Computed values

* tetragonal Cr5Ge (I4/mmm): r2SCAN meta-GGA maximum local magnetic moment 2.75 μB, net magnetization 0.30 T, abs((N_↑ − N_↓)/(N_↑ + N_↓)) at EF 98 %
* orthorhombic ScNbF7 (Imma): r²SCAN+rVV10 maximum local magnetic moment 0.43 μB, net magnetization 0.00 T, min(E_non-FM) − EFM -1 meV per magnetic atom
* orthorhombic TiNb2O4 (Amm2): r²SCAN+U maximum local magnetic moment 0.63 μB, net magnetization 0.00 T, abs((N_↑ − N_↓)/(N_↑ + N_↓)) at EF 0.00 %, min(E_non-FM) − EFM -38 meV per magnetic atom
* orthorhombic LiTiO2 (Pmc2_1): r2SCAN meta-GGA maximum local magnetic moment 0.65 μB, net magnetization 0.16 T, abs((N_↑ − N_↓)/(N_↑ + N_↓)) at EF 52 %, min(E_non-FM) − EFM -22 meV per magnetic atom
* orthorhombic LiO2 (Cccm): HSE06 hybrid DFT maximum local magnetic moment 0.30 μB, net magnetization 0.00 T
* monoclinic Fe3Pt8Al (P2/m): r2SCAN meta-GGA maximum local magnetic moment 3.59 μB, net magnetization 0.00 T, abs((N_↑ − N_↓)/(N_↑ + N_↓)) at EF 0.00 %, min(E_non-FM) − EFM -114 meV per magnetic atom
* monoclinic Cr3PoTe3 (Cm): r2SCAN meta-GGA maximum local magnetic moment 3.60 μB, net magnetization 0.65 T, abs((N_↑ − N_↓)/(N_↑ + N_↓)) at EF 97 %, min(E_non-FM) − EFM 27 meV per magnetic atom
* orthorhombic MgNiMnO4 (Cmmm): r²SCAN+U maximum local magnetic moment 2.66 μB, net magnetization 0.00 T, min(E_non-FM) − EFM -25 meV per magnetic atom
* hexagonal NiGaTe2 (P-6m2): r²SCAN+rVV10 (remark: the magnetic order is undecided) maximum local magnetic moment 0.73 μB, net magnetization 0.05 T, abs((N_↑ − N_↓)/(N_↑ + N_↓)) at EF 11 %, min(E_non-FM) − EFM 0.0 meV per magnetic atom
* triclinic HfNb2O5 (P-1): r2SCAN meta-GGA (remark: the magnetic order is undecided) maximum local magnetic moment 0.46 μB, net magnetization 0.05 T, min(E_non-FM) − EFM 0.0 meV per magnetic atom
* monoclinic Fe2WO6 (Cc): r²SCAN+U maximum local magnetic moment 3.92 μB, net magnetization 0.00 T, min(E_non-FM) − EFM -211 meV per magnetic atom
* Li4AgO3 (Pmmm): r2SCAN meta-GGA (remark: the magnetic order is undecided) maximum local magnetic moment 0.43 μB, net magnetization 0.15 T
* orthorhombic Fe2Ti8O19 (Amm2): r²SCAN+U maximum local magnetic moment 4.00 μB, net magnetization 0.00 T, min(E_non-FM) − EFM -159 meV per magnetic atom
* Cd3Fe9O16 (Cc): r²SCAN+U (remark: the magnetic order is undecided) maximum local magnetic moment 4.00 μB, net magnetization 0.00 T, min(E_non-FM) − EFM -64.2 meV per magnetic atom
* orthorhombic BaNi2HfO6 (Immm): r²SCAN+U maximum local magnetic moment 0.99 μB, net magnetization 0.00 T, min(E_non-FM) − EFM -50 meV per magnetic atom
* monoclinic NiCr2S4 (C2/m): r2SCAN meta-GGA maximum local magnetic moment 2.62 μB, net magnetization 0.00 T; vs measured: ordered moment = 2 μB (monoclinic, for Cr, neutron diffraction)